Calculated properties

r²SCAN predicts that MgHg2Te3 in Cc has a heat of formation of -0.48 eV/atom.

HSE06 with spin-orbit coupling where it matters, at 300 K predicts that YIn3S6 in P2_1/m has a HSE06 density-of-states hole mass m_dh of 2.58 m0.

GGA-PBEsol predicts that AcHgTl in P6_3mc has a theoretical density of 11.86 g/cm3, an energy above the convex hull of competing phases of -24 meV atom⁻¹ and an electronic DOS g(E_F) of 0.10 per eV per atom.

r2SCAN with the gap of HSE06, with independent particles predicts that SrZn2O3 in Cmc2_1 has a maximum principal long-wavelength index of refraction of 1.87 and a single-oscillator energy E_0 of 8.4 eV.

r2SCAN+rVV10 predicts that PbCu2CdTe3Se in Cm has a calculated VBM–CBM gap of 0.00 eV.

r²SCAN predicts that chalcopyrite cadmium tin arsenide (temperature: 300) has a r2SCAN BTE 4ph share of heat-carrying phonon scattering at T = 300 K of 19.5 % and a mean free path above which phonons carry half of the heat at 300 K (Boltzmann transport, r²SCAN) of 242.3 nm.

r²SCAN predicts that the (111) surface plane of Zr2Co2In in P4/mbm has a work function φ of 3.83 eV.

r²SCAN predicts that ordered ZnTe0.5S0.5 in I-42d has a theoretical density of 5.09 g/cm3, an energy above the convex hull of competing phases of 39 meV atom⁻¹ and a cohesive energy per atom of 2.77 eV/atom.

Experiment gives NiAl (Pm-3m) a linear thermal expansion coefficient of 15.1 10⁻⁶/K (B2 (CsCl type)). fully quasi-harmonic phonons in HSE06 (with r2SCAN's k-mesh correction) predicts that B2 NiAl in Pm-3m has a directionally averaged coefficient of linear thermal expansion at 300 K from HSE06 within the full quasiharmonic approximation of 13.1 ppm/K.

r²SCAN predicts that Sc2ZnN in Cmcm has a majority-minus-minority spin polarisation of the current of 0.00 %, a smallest principal value of the plasma frequency tensor of 1.35 eV, a largest principal value of the plasma frequency tensor of 4.28 eV, a resistivity–mean free path product of 21.1 10⁻¹⁶ Ω m², a (ρλ)_min (best transport axis) of 10.1 10⁻¹⁶ Ω m² and a ρλ along the worst axis of 89.5 10⁻¹⁶ Ω m².

Boltzmann equation in r2SCAN+rVV10, with Cd's mass set to 24.3 gives chalcopyrite cadmium silicon arsenide (temperature: 300, mass of: Cd, mass: 24.3) a κ_l,avg (300 K, BTE, r2SCAN, mass of one element modified) of 15.45 W/mK, a largest principal value of the r2SCAN BTE lattice thermal conductivity tensor at 300 K with the mass of one element artificially altered of 16.29 W/mK, a r2SCAN BTE phonon thermal conductivity κ_ph in the direction of poorest heat conduction at 300 K, with one element assigned a different mass of 13.77 W/mK, a r2SCAN-BTE phonon thermal conductivity anisotropy factor (highest/lowest direction) at 300 K after changing the atomic mass of one element of 1.18, a r2SCAN BTE isotope-pure κ_ph at T = 300 K, averaged over directions, with one element assigned a different mass of 15.54 W/mK and a mean relative phonon linewidth at 300 K (BTE, r2SCAN, one element's mass changed) of 0.67 %.

r2SCAN+rVV10 gives YTeS in Cmcm a total magnetic moment per atom of 0.00 μB per atom.